Computed values

We ran DFT-HSE06 on Ca6RuO8 (space group Fm-3m) and found that its calculated band-gap energy is 2.07 eV.

When LaCuZn (space group C2/m) is calculated with DFT-r2SCAN, the interband part of Im ε(ω) at a photon energy of 0.5 eV is 80, the interband part of Im ε(ω) at a photon energy of 0.75 eV is 52, the interband part of Im ε(ω) at a photon energy of 1 eV is 48, the interband part of Im ε(ω) at a photon energy of 1.25 eV is 34, the interband part of Im ε(ω) at a photon energy of 1.5 eV is 26 and the interband part of Im ε(ω) at a photon energy of 2 eV is 18.

We ran r²SCAN+rVV10 on GaBi2 (space group P6/mmm) and found that its position of the reflectivity dip is 500 nm and its reflectivity at the dip wavelength is 61 %.

We ran DFT-r2SCAN on Zr4SnC3 (space group P63/mmc) and found that its shortest Zr–C distance is 2.26 Å and its shortest Zr–Sn distance is 3.11 Å.